Simulation summary

Q: What does DFT-r2SCAN give for beta-Ga$_{2}$Se$_{3}$ (Cc, #9) (+0.8% biaxial strain parallel to (001))?
A: The longest Ga bond length in the first coordination shell is 2.477 Å and the lattice strain perpendicular to the (001) planes is -0.242 %.

Task: estimate the DFT-r2SCAN result for CuCdGaS$_{3}$ (Cm, #8) (+1.5% biaxial strain parallel to (001)).
Answer: longest Ga bond length in the first coordination shell 2.376 Å and lattice strain perpendicular to the (001) planes -1.666 %

Q: What does DFT-r2SCAN give for Ga$_{4}$Se$_{3}$S$_{5}$ (P1, #1)?
A: The longest Ga bond length in the first coordination shell is 2.472 Å.

Task: estimate the DFT-HSE06 result for Al$_{3}$Ga$_{2}$Sb$_{2}$As$_{3}$ (Cm, #8) (+0.5% biaxial strain parallel to (001)).
Answer: longest Ga bond length in the first coordination shell 2.634 Å and lattice strain perpendicular to the (001) planes -0.367 %

Task: estimate the DFT-r2SCAN result for GaAl$_{2}$N$_{3}$ (Immm, #71) (+1.5% biaxial strain parallel to (010)).
Answer: longest Ga bond length in the first coordination shell 2.120 Å and lattice strain perpendicular to the (010) planes -1.241 %

Task: estimate the DFT-r2SCAN result for InGa3As2Sb2 (Amm2) (at 4 GPa).
Answer: longest Ga bond length in the first coordination shell 2.591 Å and volume strain ε$_{V}$ -5.975 %

Task: estimate the DFT-HSE06 result for In$_{2}$Ga$_{2}$AsSbP$_{2}$ (Pm, #6) (external pressure of 1 GPa).
Answer: longest Ga bond length in the first coordination shell 2.591 Å and volume strain ε$_{V}$ -1.474 %

Task: estimate the DFT-HSE06 result for Ag$_{2}$Ga$_{2}$SSe$_{3}$ (C2, #5) (-0.8% biaxial strain parallel to (001)).
Answer: longest Ga bond length in the first coordination shell 2.421 Å and lattice strain perpendicular to the (001) planes 0.883 %

Q: What does DFT-r2SCAN give for Ga$_{3}$Al$_{2}$Bi$_{3}$Sb$_{2}$ (C2, #5) (+1.6% biaxial strain parallel to (001))?
A: The longest Ga bond length in the first coordination shell is 2.766 Å and the lattice strain perpendicular to the (001) planes is -1.208 %.

Task: estimate the DFT-r2SCAN result for CaAuInGa (C2/m, #12) (external pressure of 4.5 GPa).
Answer: longest Ga bond length in the first coordination shell 3.012 Å and volume strain ε$_{V}$ -5.523 %

Task: estimate the DFT-r2SCAN result for ScGaAl$_{2}$N$_{4}$ (Cmmm, #65) (external pressure of 4 GPa).
Answer: longest Ga bond length in the first coordination shell 2.069 Å and volume strain ε$_{V}$ -1.548 %

Q: What does DFT-r2SCAN give for Ga$_{3}$AlP$_{2}$As$_{2}$ (Pmm2, #25) (external pressure of 1 GPa)?
A: The longest Ga bond length in the first coordination shell is 2.428 Å and the volume strain ε$_{V}$ is -1.200 %.

Task: estimate the DFT-HSE06 result for GaNbO$_{4}$ (C2/m, #12) (+3% biaxial strain parallel to (010)).
Answer: longest Ga bond length in the first coordination shell 2.231 Å and lattice strain perpendicular to the (010) planes -2.405 %

Q: What does DFT-r2SCAN give for Sc$_{3}$GaN$_{4}$ (Cmmm, #65) (-1% biaxial strain parallel to (010))?
A: The longest Ga bond length in the first coordination shell is 2.319 Å and the lattice strain perpendicular to the (010) planes is 0.955 %.

Q: What does DFT-HSE06 give for InGa2AlAs4 (Amm2) (-2% uniaxial strain along [100])?
A: The longest Ga bond length in the first coordination shell is 2.509 Å and the strain averaged over the two transverse directions is 0.468 %.

Task: estimate the DFT-r2SCAN result for beta-Ga$_{2}$O$_{3}$ (external pressure of 10 GPa).
Answer: longest Ga bond length in the first coordination shell 2.037 Å and volume strain ε$_{V}$ -5.016 %

Q: What does DFT-r2SCAN give for ScIrGa2 (Cmcm) (+3% uniaxial strain along [010])?
A: The longest Ga bond length in the first coordination shell is 3.256 Å and the strain averaged over the two transverse directions is -1.059 %.

Task: estimate the HSE06+D3 result for GaCl$_{2}$I (P$\bar{1}$, #2) (external pressure of 0.5 GPa).
Answer: longest Ga bond length in the first coordination shell 2.136 Å and volume strain ε$_{V}$ -6.957 %

Q: What does DFT-r2SCAN give for InGaPSb (Pmm2) (+3% biaxial strain in the (100) plane)?
A: The longest Ga bond length in the first coordination shell is 2.685 Å and the lattice strain perpendicular to the (100) planes is -1.573 %.

Q: What does DFT-r2SCAN give for Al$_{4}$GaN$_{5}$ (Immm, #71) (-2.4% biaxial strain parallel to (001))?
A: The longest Ga bond length in the first coordination shell is 2.068 Å and the lattice strain perpendicular to the (001) planes is 0.820 %.

Q: What does DFT-r2SCAN give for Rh$_{3}$Pd$_{3}$Zn$_{3}$InGa$_{2}$ (Cmm2, #35)?
A: The longest Ga bond length in the first coordination shell is 3.111 Å.

Task: estimate the DFT-r2SCAN result for InGa$_{3}$AsBi$_{3}$ (Amm2, #38).
Answer: longest Ga bond length in the first coordination shell 2.785 Å

Task: estimate the DFT-r2SCAN result for Li$_{2}$Ga (Cmcm, #63).
Answer: longest Ga bond length in the first coordination shell 3.155 Å

Task: estimate the DFT-r2SCAN result for Fe$_{2}$Al$_{3}$Ga (C2, #5) (+0.5% biaxial strain parallel to (001)).
Answer: longest Ga bond length in the first coordination shell 2.700 Å and lattice strain perpendicular to the (001) planes -0.236 %

Q: What does DFT-r2SCAN give for BiGaO3 (Pcca) (+1.5% biaxial strain in the (010) plane)?
A: The longest Ga bond length in the first coordination shell is 1.872 Å and the lattice strain perpendicular to the (010) planes is -1.281 %.

Q: What does DFT-r2SCAN give for InGa6As5Sb2 (Imm2) (at 3 GPa)?
A: The longest Ga bond length in the first coordination shell is 2.577 Å and the volume strain ε$_{V}$ is -4.198 %.

Task: estimate the DFT-r2SCAN result for In$_{2}$Ga$_{4}$AlP$_{7}$ (Imm2, #44).
Answer: longest Ga bond length in the first coordination shell 2.385 Å

Q: What does DFT-r2SCAN give for ScIn2GaN4 (C2/m) (+1.5% biaxial strain in the (010) plane)?
A: The longest Ga bond length in the first coordination shell is 2.280 Å and the lattice strain perpendicular to the (010) planes is -0.816 %.

Task: estimate the DFT-PBEsol result for InGa$_{6}$P$_{7}$ (Imm2, #44) (+2.4% biaxial strain parallel to (001)).
Answer: longest Ga bond length in the first coordination shell 2.393 Å and lattice strain perpendicular to the (001) planes -2.260 %

Q: What does DFT-HSE06 give for LiCuGa$_{2}$Se$_{2}$S$_{2}$ (C2, #5) (-2.4% biaxial strain parallel to (010))?
A: The longest Ga bond length in the first coordination shell is 2.399 Å and the lattice strain perpendicular to the (010) planes is 2.658 %.

Q: What does DFT-r2SCAN give for GaAl2N2P (Cm) (+2.4% biaxial strain in the (100) plane)?
A: The longest Ga bond length in the first coordination shell is 2.063 Å and the lattice strain perpendicular to the (100) planes is -1.149 %.

Q: What does DFT-HSE06 give for LaGaSe$_{2}$ (P2$_{1}$, #4) (+2% biaxial strain parallel to (001))?
A: The longest Ga bond length in the first coordination shell is 3.397 Å and the lattice strain perpendicular to the (001) planes is -0.927 %.